DFT results

MnFe3 (Pmm2), -1.6% biaxial strain in the (010) plane / PBEsol / maximum distance from Mn to its first-shell neighbors: 2.413 Å / out-of-plane strain normal to (010): 0.768 %
monoclinic Ta2VMn (P2/m, #10), +2% (001) biaxial strain / PBE / maximum distance from Mn to its first-shell neighbors: 3.165 Å / out-of-plane strain normal to (001): -1.902 %